Relaxed structures from a DFT study of Ga on Al's site near the interface of amorphous Al2O3 on amorphous InGaZnO4

They can include metastable forms and reference structures, such as a clean host or a free molecule. Learned potentials proposed many of the starting structures, and made any amorphous part.

A periodic cell (Al51Ga21In20O158Zn20), relaxed in r2SCAN:
270
Lattice="11 0 0 0 11 0 0 0 25.6374" pbc="T T T"
O 0.246 9.906 0.232
Ga 8.312 3.687 0.267
O 7.557 9.464 0.303
O 5.543 7.159 0.38
In 2.539 3.932 0.453
Zn 6.85 0.224 0.67
Zn 3.53 0.538 0.659
Ga 5.658 5.312 1.007
O 8.878 5.306 1.032
In 10.888 6.115 1.146
In 3.505 7.491 1.115
O 1.331 7.709 1.133
In 9.407 9.081 1.091
O 5.884 3.275 1.17
O 3.804 5.364 1.298
O 3.079 2.216 1.62
O 9.099 2.644 1.604
Zn 0.001 2.869 1.647
O 3.326 9.81 1.585
O 0.408 0.944 1.735
Zn 1.448 9.665 1.828
O 0.885 4.481 2.181
O 5.792 0.305 2.352
O 9.629 7.497 2.538
O 8.798 10.582 2.5
Ga 5.807 2.139 2.56
O 6.36 5.633 2.792
Zn 8.398 5.781 2.909
Ga 10.37 0.298 3.099
O 4.309 7.705 3.071
Ga 2.842 2.038 3.421
Zn 8.865 2.877 3.502
O 0.393 9.713 3.493
In 4.263 9.896 3.476
O 1.081 6.733 3.712
O 7.167 2.091 3.807
O 4.594 2.699 3.868
Zn 4.99 4.715 3.929
Ga 1.337 4.887 3.961
Ga 10.733 7.959 3.967
O 2.884 0.368 4.128
In 7.377 10.933 4.145
O 9.313 4.576 4.228
O 1.63 3.018 4.348
Zn 2.897 7.125 4.299
In 6.026 7.344 4.315
O 10.113 1.476 4.486
O 3.209 5.192 4.547
O 6.015 9.408 4.454
O 7.904 6.916 5.034
Zn 1.597 10.191 5.031
O 2.971 8.852 5.121
Ga 5.704 2.445 5.494
O 6.169 4.253 5.487
O 8.756 10.075 5.501
Zn 0.13 2.961 5.667
O 10.639 8.119 5.765
O 6.577 0.915 5.941
O 0.845 4.919 5.885
In 8.269 5.004 5.957
O 5.024 6.839 6.125
In 2.79 4.058 6.371
In 9.769 0.56 6.492
O 4.133 2.339 6.577
In 8.664 8.249 6.615
Zn 0.283 6.542 6.741
O 0.823 10.754 6.724
In 3.863 8.318 6.949
O 9.71 2.644 7.015
Zn 2.721 0.949 7.113
O 1.483 2.539 7.175
O 4.124 10.421 7.313
Zn 5.634 5.417 7.377
O 9.401 6.3 7.393
O 1.735 7.702 7.609
In 6.339 10.837 7.67
O 7.403 4.443 7.78
O 7.022 8.823 7.809
Ga 0.805 9.312 7.906
O 3.989 4.521 8.014
O 8.422 0.424 8.139
In 8.07 2.562 8.5
O 6.062 1.89 8.644
Ga 4.399 2.733 8.552
O 10.102 9.048 8.616
In 0.241 3.053 8.815
Zn 8.518 5.518 9.025
O 3.307 1.193 9.131
O 4.178 8.348 9.054
Ga 3.859 10.247 9.224
O 5.917 6.125 9.268
O 1.939 9.783 9.357
O 10.938 1.109 9.526
O 9.415 3.803 9.631
Zn 2.257 7.622 9.585
In 6.291 8.16 9.673
O 5.679 10.411 9.807
O 1.719 3.894 9.989
In 9.344 10.916 9.979
Ga 9.986 7.898 10.135
Zn 1.625 0.524 10.157
O 8.318 7.067 10.225
O 4.549 3.427 10.373
Ga 4.704 5.292 10.361
O 0.495 6.928 10.364
Zn 6.095 1.278 10.56
O 8.053 1.488 10.585
O 3.209 6.423 10.764
Ga 2.894 2.995 11.186
O 9.777 9.371 11.299
In 1.252 5.344 11.578
O 2.179 1.403 11.732
In 9.176 2.824 11.714
O 3.381 9.37 11.847
O 5.899 8.495 11.941
O 5.45 5.935 12.022
Zn 7.536 6.271 11.974
Ga 4.23 7.521 11.984
O 5.217 1.238 12.246
O 10.96 3.687 12.153
O 8.144 4.527 12.393
Zn 4.998 10.34 12.4
O 2.867 4.244 12.509
O 10.15 1.113 12.807
Ga 0.975 1.276 13.114
Ga 9.814 8.922 13.1
O 8.308 7.749 13.194
O 0.564 8.255 13.413
Ga 2.296 9.121 13.352
Zn 4.349 4.913 13.457
O 3.28 7.34 13.518
O 0.617 5.581 13.643
Ga 5.929 2.052 13.7
O 7.791 2.188 13.778
Ga 6.7 8.435 13.761
Al 0.023 3.973 13.904
O 5.885 3.857 14.006
O 6.256 10.193 14.043
O 1.535 10.751 13.964
Al 7.77 4.061 14.056
O 1.038 2.612 14.351
Al 0.67 6.956 14.649
O 9.511 9.921 14.588
In 9.305 1.052 14.807
O 9.494 3.829 14.824
O 7.485 5.575 15.027
O 3.131 9.224 15.113
O 5.757 7.606 15.21
Al 3.666 7.503 15.346
O 5.32 1.451 15.383
O 4.154 5.697 15.371
O 10.217 7.211 15.594
O 1.995 6.762 15.743
Al 1.973 10.42 15.718
Al 6.184 10.923 15.654
Al 5.855 5.669 15.836
O 3.09 3.416 15.885
Al 9.852 8.951 16.049
Al 1.425 2.535 16.121
Al 8.654 6.473 16.059
O 7.827 0.269 16.213
Al 2.5 5.071 16.164
O 2.261 1.007 16.324
O 10.56 1.865 16.438
O 0.719 4.268 16.38
O 8.207 8.234 16.355
O 0.481 9.626 16.407
Al 4.597 2.735 16.459
Al 9.864 3.568 16.668
O 5.765 4.075 16.785
O 5.535 9.747 16.768
Al 6.522 8.222 16.921
O 8.093 2.749 17.179
O 8.928 5.108 17.177
O 4.001 7.666 17.324
O 6.67 6.387 17.356
Al 7.316 4.251 17.609
O 2.721 10.138 17.673
Al 7.888 1.111 17.771
O 2.616 5.242 17.933
Al 4.217 9.329 17.861
O 4.286 1.896 17.968
O 1.543 2.54 18.121
Al 1.006 9.534 18.132
Al 2.624 1.026 18.187
O 10.276 3.464 18.519
Al 1.141 4.314 18.518
Al 2.857 6.886 18.464
O 1.433 7.901 18.631
O 10.219 9.044 18.594
O 6.48 0.514 18.659
O 9.321 0.765 18.737
Al 10.877 1.77 18.666
O 6.768 8.504 18.694
O 0.862 0.187 18.839
O 0.093 5.718 18.859
Al 7.214 6.808 19.113
Al 9.451 5 19.229
O 7.509 4.639 19.314
O 8.938 6.794 19.328
Al 10.7 7.389 19.276
Al 5.095 1.428 19.508
O 4.571 9.443 19.593
Al 9.462 10.256 19.647
Al 6.349 9.919 19.811
O 3.34 0.812 19.944
O 3.565 6.708 20.088
O 1.829 4.25 20.327
O 6.045 6.32 20.343
O 5.975 2.78 20.424
O 0.391 1.891 20.479
O 7.981 10.127 20.501
Al 0.917 0.186 20.725
Al 6.213 4.566 20.724
O 1.931 9.708 20.777
O 5.663 0.345 20.955
O 9.771 4.686 20.965
O 0.068 7.427 21.015
Al 3.662 10.278 20.962
Al 2.937 5.409 21.08
O 10.381 10.371 21.105
Al 4.976 7.493 21.164
Al 1.261 3.006 21.447
O 6.228 8.76 21.502
O 4.374 4.493 21.64
Al 6.64 1.68 21.731
Al 1.604 8.153 21.743
Al 0.056 5.753 21.83
O 3.571 8.477 21.929
Al 7.615 9.626 22.143
O 8.261 2.354 22.214
O 1.847 6.297 22.166
O 7.174 4.814 22.282
Al 8.863 4.174 22.41
O 0.974 0.404 22.546
O 2.635 2.418 22.479
O 0.46 3.991 22.648
O 3.844 10.937 22.76
Al 4.121 3.258 22.862
Al 10.586 10.21 22.88
O 5.1 6.702 22.976
O 9.052 9.054 23.017
O 7.165 0.169 23.075
O 5.561 2.216 23.105
O 9.774 5.924 23.107
Al 2.435 0.826 23.296
O 0.741 8.819 23.279
Al 6.506 5.814 23.587
Ga 4.119 8.156 23.638
Al 5.388 0.066 23.654
Al 8.561 1.548 23.793
Al 9.247 7.437 23.768
O 9.963 0.504 24.186
O 9.291 3.536 24.191
O 7.526 7.173 24.166
O 5.451 9.326 24.243
Al 0.062 3.921 24.326
O 4.04 3.476 24.624
O 2.789 8.055 24.824
O 2.119 0.525 24.965
Al 5.701 2.714 25.022
O 6.52 4.636 24.966
Al 0.987 8.383 25.019
O 7.475 1.995 25.165
O 0.959 5.144 25.21
O 10.215 7.652 25.247
Al 6.554 8.287 25.163
O 5.188 0.878 25.257
O 0.577 2.573 25.344
Al 0.407 0.74 25.486

A periodic cell (Al51Ga21In20O158Zn20), relaxed in r2SCAN:
270
Lattice="11 0 0 0 11 0 0 0 25.6374" pbc="T T T"
Ga 8.247 3.681 0.304
O 0.194 9.89 0.265
O 5.52 7.053 0.403
O 7.497 9.34 0.355
In 2.519 3.89 0.47
Zn 6.72 0.096 0.575
Zn 3.501 0.494 0.629
Ga 5.613 5.258 1.046
O 8.876 5.292 1.061
In 3.495 7.473 1.085
In 9.35 9.038 1.122
O 5.814 3.245 1.161
In 10.881 6.097 1.176
O 1.278 7.731 1.21
O 3.753 5.326 1.335
O 3.294 9.748 1.526
O 3.054 2.165 1.606
O 9.062 2.63 1.621
Zn 10.958 2.845 1.685
O 0.393 0.921 1.772
Zn 1.42 9.653 1.865
O 0.866 4.45 2.199
O 5.721 0.256 2.294
Ga 5.762 2.081 2.528
O 8.789 10.542 2.535
O 9.611 7.468 2.571
O 6.341 5.582 2.823
Zn 8.388 5.758 2.931
Ga 10.353 0.267 3.13
O 4.293 7.678 3.056
Ga 2.817 2 3.409
In 4.257 9.858 3.423
Zn 8.81 2.842 3.517
O 0.379 9.695 3.533
O 1.06 6.697 3.745
O 7.119 2.027 3.78
O 4.569 2.655 3.859
Zn 4.972 4.668 3.947
Ga 1.329 4.854 3.973
Ga 10.726 7.939 3.985
O 2.868 0.316 4.077
In 7.365 10.889 4.142
O 9.291 4.529 4.247
Zn 2.884 7.1 4.282
In 6.01 7.31 4.303
O 1.623 2.981 4.359
O 5.998 9.376 4.433
O 10.084 1.458 4.505
O 3.196 5.164 4.558
O 7.889 6.885 5.037
Zn 1.61 10.167 5.043
O 2.973 8.821 5.118
Ga 5.682 2.396 5.479
O 6.157 4.199 5.497
O 8.741 10.047 5.516
Zn 0.106 2.938 5.667
O 10.633 8.098 5.786
O 6.573 0.881 5.937
O 0.828 4.882 5.896
In 8.248 4.977 5.966
O 5.026 6.812 6.127
In 2.776 4.021 6.369
In 9.758 0.533 6.5
O 4.117 2.3 6.575
In 8.651 8.219 6.614
Zn 0.274 6.512 6.741
O 0.821 10.736 6.728
In 3.862 8.293 6.942
O 9.7 2.619 7.032
Zn 2.702 0.924 7.131
O 1.468 2.513 7.184
O 4.114 10.398 7.318
Zn 5.62 5.392 7.38
O 9.39 6.276 7.399
O 1.732 7.676 7.611
In 6.331 10.811 7.664
O 7.386 4.428 7.793
O 7.008 8.799 7.803
Ga 0.798 9.284 7.898
O 3.977 4.495 8.006
O 8.41 0.405 8.146
In 8.061 2.547 8.499
Ga 4.395 2.714 8.543
O 6.056 1.869 8.632
O 10.096 9.036 8.613
In 0.231 3.042 8.817
Zn 8.505 5.506 9.03
O 3.307 1.175 9.141
O 4.173 8.326 9.053
Ga 3.852 10.223 9.227
O 5.909 6.109 9.276
O 1.93 9.766 9.354
O 10.935 1.105 9.546
O 9.405 3.795 9.635
Zn 2.253 7.606 9.58
In 6.285 8.145 9.666
O 5.676 10.387 9.808
O 1.716 3.883 9.99
In 9.34 10.911 9.978
Ga 9.981 7.889 10.127
Zn 1.623 0.508 10.159
O 8.31 7.065 10.225
O 4.554 3.418 10.367
Ga 4.703 5.282 10.376
O 0.489 6.919 10.363
Zn 6.093 1.262 10.537
O 8.048 1.484 10.588
O 3.205 6.418 10.774
Ga 2.902 2.987 11.178
O 9.777 9.366 11.29
In 1.26 5.338 11.568
O 2.18 1.401 11.73
In 9.162 2.836 11.71
O 3.391 9.38 11.835
O 5.443 5.936 12.034
Zn 7.531 6.289 11.973
Ga 4.23 7.522 11.987
O 5.904 8.49 11.953
O 5.222 1.234 12.223
O 10.941 3.711 12.152
O 8.143 4.551 12.398
Zn 5.019 10.337 12.384
O 2.878 4.237 12.504
O 10.157 1.126 12.8
Ga 0.979 1.294 13.109
Ga 9.824 8.93 13.086
O 8.318 7.76 13.202
Ga 2.31 9.152 13.344
O 0.582 8.278 13.396
Zn 4.348 4.913 13.473
O 3.283 7.369 13.526
O 0.651 5.59 13.642
Ga 5.956 2.054 13.656
O 7.814 2.215 13.754
Ga 6.712 8.452 13.765
Al 0.012 4 13.896
O 5.885 3.852 14.007
O 6.278 10.211 14.039
O 1.539 10.772 13.966
Al 7.763 4.088 14.059
O 1.013 2.632 14.349
Al 0.701 6.979 14.626
O 9.523 9.943 14.567
In 9.324 1.076 14.791
O 9.491 3.862 14.835
O 7.489 5.61 15.03
O 3.155 9.263 15.106
O 5.783 7.641 15.233
O 5.342 1.472 15.337
O 4.171 5.742 15.377
Al 3.678 7.544 15.351
O 10.234 7.239 15.548
Al 6.203 10.951 15.646
Al 1.997 10.458 15.717
O 3.105 3.468 15.844
O 2.005 6.805 15.752
Al 5.871 5.752 15.857
Al 8.681 6.508 16.037
Al 9.878 8.972 16.01
Al 1.44 2.584 16.102
O 7.848 0.322 16.195
Al 2.518 5.116 16.166
O 2.28 1.06 16.287
Al 4.646 2.804 16.369
O 0.731 4.307 16.38
O 8.247 8.265 16.378
O 0.489 9.656 16.406
O 10.562 1.897 16.463
Al 9.861 3.607 16.672
O 5.795 4.139 16.763
O 5.571 9.776 16.779
Al 6.565 8.259 16.962
O 8.104 2.805 17.213
O 8.949 5.169 17.181
O 4.013 7.707 17.332
O 6.691 6.434 17.391
Al 7.331 4.327 17.611
O 2.739 10.201 17.632
Al 7.926 1.146 17.764
O 4.369 1.958 17.868
O 2.617 5.273 17.941
Al 4.224 9.377 17.851
Al 2.683 1.116 18.131
O 1.562 2.583 18.091
Al 1.023 9.582 18.12
O 10.297 3.51 18.509
Al 1.106 4.35 18.469
Al 2.889 6.918 18.483
O 6.531 0.529 18.642
Al 10.887 1.787 18.613
O 9.342 0.75 18.739
O 1.508 7.988 18.696
O 6.806 8.535 18.734
O 10.274 9.05 18.656
O 0.896 0.222 18.834
O 0.099 5.791 18.785
Al 9.481 5.072 19.234
Al 7.255 6.838 19.195
O 7.542 4.752 19.311
Al 5.196 1.542 19.414
Al 10.796 7.419 19.351
O 8.996 6.87 19.467
O 4.559 9.551 19.573
Al 9.444 10.244 19.674
Al 6.35 9.948 19.815
O 3.406 1.043 19.852
O 3.591 6.648 20.085
O 1.694 4.27 20.329
O 0.334 1.91 20.439
O 6.147 2.784 20.367
O 6.079 6.368 20.438
O 7.971 10.152 20.569
Al 0.889 0.244 20.713
Al 6.268 4.577 20.738
O 2.114 9.95 20.829
O 5.609 0.404 20.899
O 9.835 4.718 20.947
Al 3.003 5.259 20.949
Al 3.821 10.628 20.875
O 0.458 7.292 21.079
O 10.459 10.246 21.093
Al 4.937 7.486 21.3
Al 1.193 2.98 21.462
O 4.435 4.365 21.466
O 6.125 8.817 21.521
Al 1.643 8.505 21.738
Al 6.645 1.683 21.772
Al 0.172 5.65 21.898
O 3.365 8.159 22.078
O 8.318 2.314 22.227
Al 7.532 9.628 22.206
O 7.266 4.784 22.277
Al 8.956 4.114 22.386
O 0.888 0.507 22.538
O 2.603 2.444 22.468
O 2.128 5.734 22.455
O 3.832 0.002 22.7
O 0.272 3.842 22.676
Al 4.106 3.284 22.829
Al 10.53 10.259 22.91
O 7.056 0.192 23.044
O 5.056 6.456 23.005
O 9.016 9.056 23.023
O 5.606 2.386 23.076
O 9.868 5.95 23.109
Al 2.394 0.831 23.28
O 0.739 8.916 23.304
Ga 3.301 6.871 23.408
Al 6.551 5.71 23.605
Al 5.308 10.878 23.695
Al 9.218 7.421 23.769
Al 8.56 1.602 23.853
O 7.5 7.121 24.131
O 9.921 0.497 24.22
O 9.245 3.514 24.248
O 5.451 9.288 24.285
Al 0.014 3.864 24.389
O 4.01 3.538 24.593
O 2.595 7.688 24.814
O 2.075 0.479 24.941
Al 5.68 2.702 24.974
O 6.558 4.573 24.999
Al 6.45 8.211 25.126
Al 0.909 8.363 25.062
O 5.108 0.892 25.184
O 7.43 1.95 25.194
O 0.928 5.098 25.225
O 10.187 7.634 25.248
O 0.555 2.53 25.389
Al 0.382 0.706 25.524

A periodic cell (Al51Ga21In20O158Zn20), relaxed in r2SCAN:
270
Lattice="11 0 0 0 11 0 0 0 25.6374" pbc="T T T"
O 0.274 9.92 0.248
Ga 8.303 3.747 0.315
O 7.588 9.473 0.255
In 2.571 3.941 0.492
O 5.687 7.171 0.633
Zn 6.935 0.246 0.676
Zn 3.552 0.534 0.679
Ga 5.687 5.291 1.079
O 8.965 5.327 1.097
In 3.564 7.503 1.105
In 9.421 9.085 1.082
O 5.846 3.224 1.179
In 10.944 6.136 1.174
O 1.366 7.721 1.154
O 3.833 5.376 1.325
O 3.08 2.198 1.641
O 9.084 2.661 1.614
Zn 10.988 2.889 1.649
O 3.346 9.807 1.6
O 0.408 0.967 1.749
Zn 1.469 9.646 1.851
O 0.926 4.47 2.187
O 5.822 0.28 2.346
O 8.806 10.594 2.488
Ga 5.803 2.11 2.578
O 9.641 7.531 2.555
O 6.391 5.555 2.866
Zn 8.443 5.804 2.961
Ga 10.378 0.301 3.107
O 4.301 7.691 3.1
Ga 2.843 2.02 3.438
Zn 8.854 2.87 3.518
O 0.404 9.722 3.507
In 4.28 9.875 3.491
O 1.062 6.714 3.724
O 7.164 2.077 3.827
O 4.596 2.675 3.892
Zn 4.989 4.687 3.979
Ga 1.339 4.868 3.978
Ga 10.74 7.972 3.986
In 7.387 10.914 4.146
O 2.906 0.352 4.15
O 9.344 4.548 4.264
Zn 2.882 7.112 4.298
In 6.035 7.316 4.308
O 1.63 2.999 4.364
O 10.105 1.465 4.503
O 6.034 9.381 4.458
O 3.206 5.178 4.571
O 7.925 6.891 5.026
Zn 1.609 10.186 5.043
O 2.966 8.832 5.138
Ga 5.705 2.413 5.512
O 6.168 4.22 5.536
O 8.768 10.06 5.505
Zn 0.115 2.947 5.665
O 10.653 8.116 5.786
O 6.575 0.882 5.947
O 0.842 4.898 5.901
In 8.273 4.981 5.976
O 5.044 6.816 6.13
In 2.783 4.037 6.386
In 9.768 0.543 6.515
O 4.128 2.319 6.59
In 8.668 8.235 6.619
Zn 0.281 6.522 6.747
O 0.826 10.742 6.732
O 9.704 2.631 7.033
In 3.872 8.286 6.952
Zn 2.723 0.921 7.109
O 1.479 2.517 7.179
O 4.131 10.39 7.322
Zn 5.637 5.384 7.376
O 9.401 6.287 7.401
O 1.738 7.668 7.613
In 6.338 10.816 7.68
O 7.414 4.428 7.804
O 7.018 8.803 7.804
Ga 0.799 9.278 7.89
O 3.983 4.503 8.035
O 8.417 0.408 8.163
In 8.067 2.551 8.522
O 6.055 1.875 8.646
Ga 4.39 2.707 8.558
O 10.097 9.026 8.603
In 0.23 3.043 8.801
Zn 8.524 5.507 9.038
O 3.307 1.163 9.121
O 4.179 8.317 9.062
Ga 3.855 10.211 9.232
O 5.911 6.104 9.265
O 1.932 9.752 9.345
O 10.927 1.099 9.512
Zn 2.235 7.589 9.583
O 9.427 3.804 9.651
In 6.292 8.138 9.663
O 5.677 10.388 9.821
O 1.682 3.885 10.006
In 9.332 10.936 10.022
Zn 1.621 0.508 10.107
Ga 9.973 7.892 10.122
O 8.302 7.062 10.226
Ga 4.676 5.275 10.33
O 4.525 3.408 10.383
O 0.47 6.908 10.37
Zn 6.084 1.271 10.557
O 8.037 1.517 10.59
O 3.185 6.394 10.761
Ga 2.868 2.991 11.192
O 9.748 9.357 11.291
In 1.193 5.312 11.595
O 2.164 1.382 11.692
In 9.181 2.847 11.726
O 3.381 9.355 11.808
O 5.425 5.918 12.008
Zn 7.517 6.274 11.968
Ga 4.216 7.499 11.962
O 5.892 8.473 11.952
O 5.197 1.216 12.237
O 10.955 3.66 12.259
O 8.11 4.531 12.389
Zn 5.003 10.318 12.373
O 2.828 4.22 12.534
O 10.103 1.044 12.733
Ga 0.923 1.252 13.028
Ga 9.794 8.933 13.093
O 8.3 7.743 13.208
Ga 2.288 9.117 13.308
Zn 4.346 4.885 13.421
O 0.544 8.272 13.401
O 3.255 7.355 13.497
O 0.583 5.605 13.633
Ga 5.918 2.028 13.682
O 7.775 2.172 13.748
Ga 6.689 8.431 13.759
O 1.523 10.742 13.901
O 5.867 3.833 14.012
Al 7.745 4.052 14.047
Al 0.062 3.985 14.052
O 6.25 10.187 14.051
O 0.979 2.494 14.334
Al 0.65 6.981 14.634
O 9.486 9.932 14.584
In 9.306 1.065 14.77
O 9.433 3.788 14.829
O 7.468 5.576 15.024
O 3.119 9.235 15.095
O 5.738 7.603 15.211
O 4.126 5.694 15.331
Al 3.648 7.508 15.313
O 5.316 1.444 15.373
O 10.208 7.236 15.597
Al 1.946 10.436 15.642
O 1.976 6.777 15.734
Al 6.186 10.924 15.657
O 3.073 3.398 15.825
Al 5.828 5.683 15.813
Al 8.646 6.487 16.035
Al 1.409 2.515 16.077
O 0.665 4.261 16.07
Al 2.452 5.047 16.071
Al 9.831 8.974 16.05
O 7.827 0.303 16.211
O 2.25 0.994 16.309
Al 4.594 2.754 16.411
O 8.188 8.242 16.352
O 0.467 9.665 16.371
O 10.532 1.866 16.469
Al 9.819 3.569 16.654
O 5.744 4.096 16.768
O 5.533 9.746 16.784
Al 6.513 8.213 16.924
O 8.072 2.8 17.226
O 8.927 5.14 17.179
O 3.962 7.663 17.279
O 6.649 6.385 17.356
Al 7.282 4.314 17.613
O 2.726 10.16 17.7
Al 7.895 1.145 17.766
O 2.519 5.208 17.844
Al 4.19 9.31 17.834
O 4.293 1.933 17.932
Al 2.631 1.051 18.148
O 1.538 2.581 18.057
Al 0.984 9.585 18.085
Al 2.733 6.874 18.318
O 10.314 3.512 18.489
O 6.481 0.527 18.639
Al 10.879 1.79 18.631
Al 1.152 4.305 18.631
O 1.374 7.945 18.559
O 10.188 9.096 18.567
O 6.742 8.495 18.707
O 0.864 0.212 18.827
O 9.315 0.812 18.756
O 0.116 5.747 18.881
Al 7.207 6.78 19.134
Al 9.458 5.043 19.208
O 7.474 4.732 19.322
O 8.942 6.83 19.322
Al 10.692 7.436 19.268
Al 5.114 1.505 19.474
O 4.553 9.345 19.616
Al 9.473 10.302 19.659
Al 6.379 9.969 19.782
O 3.335 0.879 19.894
O 3.472 6.73 19.924
O 1.868 4.249 20.34
O 5.958 6.381 20.339
O 0.44 1.927 20.445
O 6.001 2.792 20.447
O 7.986 10.166 20.51
Al 0.963 0.213 20.717
Al 4.854 7.761 20.707
Al 6.158 4.616 20.778
O 2.039 9.764 20.834
O 5.568 0.344 20.88
O 9.778 4.708 20.941
Al 2.955 5.473 21.041
O 0.096 7.477 21
Al 3.744 10.447 20.952
O 10.432 10.386 21.092
Al 1.298 3.005 21.476
O 6.195 8.768 21.461
O 4.377 4.551 21.6
Al 6.602 1.656 21.813
Al 0.06 5.784 21.814
Al 1.644 8.182 21.758
O 3.601 8.285 21.938
O 1.838 6.293 22.144
Al 7.581 9.611 22.139
O 8.272 2.337 22.248
O 7.199 4.846 22.293
Al 8.878 4.182 22.383
O 1.001 0.476 22.535
O 2.693 2.462 22.501
O 0.444 3.985 22.642
O 3.865 10.929 22.765
Al 4.147 3.379 22.913
Al 10.604 10.249 22.876
O 6.994 0.111 23.005
O 9.053 9.079 22.996
O 5.613 2.399 23.124
O 9.791 5.944 23.093
Al 2.471 0.86 23.309
O 0.763 8.86 23.279
O 5.009 6.327 23.566
Ga 4.141 7.885 23.625
Al 6.597 5.741 23.709
Al 5.353 10.845 23.739
Al 9.275 7.464 23.767
Al 8.701 1.717 23.871
O 10 0.533 24.192
O 9.315 3.539 24.205
O 7.573 7.16 24.197
Al 0.098 3.941 24.336
O 5.413 9.151 24.272
O 4.06 3.477 24.684
O 2.8 8.052 24.824
O 2.146 0.539 24.971
Al 5.716 2.651 25.022
Al 1.02 8.401 25.025
O 6.702 4.592 25.098
O 5.196 0.819 25.231
O 7.505 1.948 25.184
O 0.994 5.155 25.22
O 10.255 7.668 25.238
Al 6.576 8.223 25.224
O 0.585 2.583 25.352
Al 0.442 0.749 25.511
